Calculated properties

We ran PBEsol on TmZnAl in P63/mmc and found that its density of states within about 0.2 eV of the Fermi level is 3.231 states/eV per atom, its spin polarisation near the Fermi level is -84.08 % and its largest spin moment on one atom is 1.352 μB.
When RbPbBr3 in R-3c is calculated with PET-OMat-S (machine-learned potential), the volume is 40.7 Å³ per atom.
When PbBi2O6 in P-31m is calculated with MACE-MPA-0 (machine-learned potential), the lowest optical phonon at the zone centre (negative if imaginary) is 56.68 cm⁻¹.
We ran PBEsol on CsPo in Pbam and found that its energy of formation is -0.74 eV per atom.
When C16H48Ge4Al2P2 in P-1 is calculated with r2SCAN+D3(BJ), the mean electron mass is 3.77 electron masses.
When CrSn2 in P6222 (-1.5% biaxial strain in the (0001) plane) is calculated with optB88-vdW, the net moment is 0.78 μB per atom.
We ran PET-OMAD-S (machine-learned potential) on Y2Zn2Pb in P4/mbm and found that its lowest optical phonon at the zone centre (negative if imaginary) is 56.49 cm⁻¹.
We ran HSE06 on MnCo2InN in P4/mmm (+0.8% uniaxial strain along [001]) and found that its calculated band gap is 0.00 eV.